Calculated properties

- a-SiO2 slab with 4.1 surface OH per nm², RuO4 adsorbed on a full inhibitor layer of (dimethylamino)trimethylsilane (bound by SiMe3(NMe2) + H* → SiC3H9* + C2H7N; 2.8 per nm²), less one molecule per cell,, slab cell with a surface area of 1.45 nm²: transition-state theory on r2SCAN+rVV10 (remark: not checked against measurements; one patch of a glass that a learned potential made; the slab has a lower form; with estimated vibrations) Arrhenius activation energy of molecular desorption (250 °C) 0.38 eV, log10 of the prefactor of molecular desorption in s⁻¹ (250 °C) 15.4, log10 of the rate constant of molecular desorption in s⁻¹ (150 °C) 10.9, log10 of the rate constant of molecular desorption in s⁻¹ (250 °C) 11.8, log10 of the rate constant of molecular desorption in s⁻¹ (350 °C) 12.3